First-principles data

When tetragonal Ba$_{4}$AgZn [P4/mmm] is calculated with r²SCAN+rVV10, the unscreened free-carrier plasma energy ħω_p is 2.76 eV, the smallest eigenvalue of the unscreened plasma frequency tensor is 1.97 eV, the lowest plasmon excitation energy is 7.75 eV, the plasmonic figure of merit −ε′/ε″ at 633 nm is 0.51, the opaque-surface solar absorptance α$_{sol}$ is 45 % and the visible light transmission (VLT) through a 10 nm film is 47 %. We ran r²SCAN on tetragonal CuAu$_{5}$Zn$_{8}$ [I-4] and found that its unscreened free-carrier plasma energy ħω_p is 5.76 eV, its smallest eigenvalue of the unscreened plasma frequency tensor is 5.55 eV, its lowest plasmon excitation energy is 12.07 eV, its plasmonic figure of merit −ε′/ε″ at 633 nm is 1.1, its opaque-surface solar absorptance α$_{sol}$ is 20 % and its visible light transmission (VLT) through a 10 nm film is 19 %. We ran r²SCAN on orthorhombic NbRhZn [Imm2] and found that its unscreened free-carrier plasma energy ħω_p is 5.09 eV, its smallest eigenvalue of the unscreened plasma frequency tensor is 3.56 eV, its lowest plasmon excitation energy is 13.14 eV, its opaque-surface solar absorptance α$_{sol}$ is 41 %, its visible light transmission (VLT) through a 10 nm film is 23 % and its spectral width of the hyperbolic regime is 0.00 eV. We ran r²SCAN on cubic Nb$_{2}$Rh$_{6}$B [Fm-3m] and found that its unscreened free-carrier plasma energy ħω_p is 3.46 eV, its lowest plasmon excitation energy is 11.63 eV, its opaque-surface solar absorptance α$_{sol}$ is 40 %, its visible light transmission (VLT) through a 10 nm film is 8 % and its ⟨ε$_{2}$^inter⟩ (800–2500 nm) is 38. We ran r²SCAN on Ag2Zn6Ga3 [P-1] and found that its unscreened free-carrier plasma energy ħω_p is 7.12 eV, its smallest eigenvalue of the unscreened plasma frequency tensor is 6.10 eV, its lowest plasmon excitation energy is 12.39 eV, its plasmonic figure of merit −ε′/ε″ at 633 nm is 1.1, its opaque-surface solar absorptance α$_{sol}$ is 19 % and its visible light transmission (VLT) through a 10 nm film is 13 %. We ran r²SCAN on orthorhombic La$_{4}$Pd$_{3}$Zn [Pmm2] and found that its unscreened free-carrier plasma energy ħω_p is 3.32 eV, its smallest eigenvalue of the unscreened plasma frequency tensor is 2.62 eV, its lowest plasmon excitation energy is 11.06 eV, its plasmonic figure of merit −ε′/ε″ at 633 nm is 0.24, its opaque-surface solar absorptance α$_{sol}$ is 42 % and its visible light transmission (VLT) through a 10 nm film is 35 %. When Ca2Rh4Ge3Sb [P-4m2] is calculated with r²SCAN, the unscreened free-carrier plasma energy ħω_p is 3.65 eV, the smallest eigenvalue of the unscreened plasma frequency tensor is 2.61 eV, the lowest plasmon excitation energy is 14.90 eV, the plasmonic figure of merit −ε′/ε″ at 633 nm is 0.68, the opaque-surface solar absorptance α$_{sol}$ is 40 % and the visible light transmission (VLT) through a 10 nm film is 38 %. We ran r²SCAN on YPd2Cu3 [P6/mmm] and found that its unscreened free-carrier plasma energy ħω_p is 4.60 eV, its smallest eigenvalue of the unscreened plasma frequency tensor is 4.26 eV, its plasmonic figure of merit −ε′/ε″ at 633 nm is 0.47, its opaque-surface solar absorptance α$_{sol}$ is 34 %, its visible light transmission (VLT) through a 10 nm film is 33 % and its spectral width of the hyperbolic regime is 0.00 eV. We ran r²SCAN on tetragonal Sc$_{3}$AgAl$_{2}$ [P4/mmm] and found that its unscreened free-carrier plasma energy ħω_p is 3.34 eV, its smallest eigenvalue of the unscreened plasma frequency tensor is 3.29 eV, its lowest plasmon excitation energy is 13.24 eV, its plasmonic figure of merit −ε′/ε″ at 633 nm is 0.07, its opaque-surface solar absorptance α$_{sol}$ is 43 % and its visible light transmission (VLT) through a 10 nm film is 23 %. When tetragonal NiIr$_{4}$ [I4/m] is calculated with r²SCAN, the unscreened free-carrier plasma energy ħω_p is 5.64 eV, the plasmonic figure of merit −ε′/ε″ at 633 nm is 0.59, the opaque-surface solar absorptance α$_{sol}$ is 23 %, the visible light transmission (VLT) through a 10 nm film is 8 %, the spectral width of the hyperbolic regime is 0.00 eV and the ⟨ε$_{2}$^inter⟩ (800–2500 nm) is 97. We ran r²SCAN on monoclinic Ca$_{3}$Au$_{2}$Al$_{4}$ [C2/m] and found that its unscreened free-carrier plasma energy ħω_p is 3.77 eV, its smallest eigenvalue of the unscreened plasma frequency tensor is 2.94 eV, its lowest plasmon excitation energy is 11.99 eV, its plasmonic figure of merit −ε′/ε″ at 633 nm is 0.42, its opaque-surface solar absorptance α$_{sol}$ is 38 % and its visible light transmission (VLT) through a 10 nm film is 28 %. We ran r²SCAN on tetragonal Sn [I4$_{1}$/amd] and found that its unscreened free-carrier plasma energy ħω_p is 9.18 eV, its smallest eigenvalue of the unscreened plasma frequency tensor is 8.98 eV, its lowest plasmon excitation energy is 13.46 eV, its plasmonic figure of merit −ε′/ε″ at 633 nm is 1.8, its opaque-surface solar absorptance α$_{sol}$ is 13 % and its visible light transmission (VLT) through a 10 nm film is 13 %.